- CaCuAl(100) surface (Pnma), 7.0 Å slab: r²SCAN+D3(BJ)-ATM work function 3.8 eV